First-principles data

CoNiSi (cobalt nickel silicide) in Pnma, (110)-oriented surface, film thickness 5.9 Å | HSE06 (remark: doubtful: it includes the strain energy of another functional's geometry) | γ_surf: 1.08 J/m²